DFT results

ScCo4Au (F-43m) / r2SCAN / lattice parameter a: 6.837 angstrom / D$_{calc}$: 9.927 g/cc / mean nearest-neighbor separation: 2.544 angstrom / average distance between Sc and its 16 nearest neighbours: 2.865 angstrom
Al$_{3}$Co$_{3}$Ta$_{2}$ (P$\bar{4}$m2, tetragonal) / PBEsol / lattice parameter a: 3.728 angstrom / cell length c: 7.740 angstrom